We ran PET-OMAD-S (machine-learned potential) on ScInN2 (R-3m, #166) ((0001) biaxial strain, ε∥ = +2.4%, ε⊥ = 0) and found that its E_strain is 18.59 meV per atom and its mean in-plane stress (negative in compression) is 10.17 GPa.
When Cd5ZnTe6 (R3, #146) is calculated with PBEsol, the mean atomic volume is 33.1 Å³/atom.
We ran SevenNet-0 (machine-learned potential) on CoNiCu2 (Imm2, #44) and found that its mean atomic volume is 11.3 Å³/atom.
When In3PAs2 (I-4m2, #119) is calculated with LDA, the mean atomic volume is 26.7 Å³/atom.